At the SevenNet-l3i5 (machine-learned potential) level, Au2Ir6TaY7 (space group I4mm, tetragonal) (close pair) shows a pairwise interaction energy ΔE_int (positive = repulsive) of -0.338 eV. At the r2SCAN level, the (010) surface of ScNb2B4 (space group Immm) (5.0 Å film) shows a mean nearest-neighbour (NN) spacing of 2.054 Å, a slab thickness d between the centres of the outermost atoms of 3.417 Å and a shortest interatomic distance d_min of 1.797 Å. According to r2SCAN, AuBi2In6 (110) (space group P2/m, monoclinic) (7.6 Å film) (remark: doubtful) has an electron work function of 3.99 eV. According to r2SCAN, the F_O defect in OSc3Zn (space group Pm-3m, cubic) (1 in 7) has an a-axis lattice constant of 4.355 Å, an average nearest-neighbor distance at the 6-coordinate dopant site of 2.234 Å and a relative variation of the volume per atom of 0.630 %.